## Ba4Pb2Zn4B14O31 (P1)
DFT-r2SCAN results
computed Eg: 4.17 eV

## Sr3Pd4Bi4 (Immm)
r²SCAN+rVV10 results
imaginary part of the dielectric constant due to interband transitions at 3 eV: 9.8
imaginary part of the dielectric constant due to interband transitions at 5 eV: 6.0

## C13H10O4S2 (P21/m)
r²SCAN+rVV10 results
heat of formation: -0.22 eV/atom

## Sc4PtGaO (Cmcm)
DFT-r2SCAN results
reflectivity at 450 nm: 41 %
reflectivity at 550 nm: 49 %
reflectivity at 633 nm: 49 %
reflectivity at 650 nm: 49 %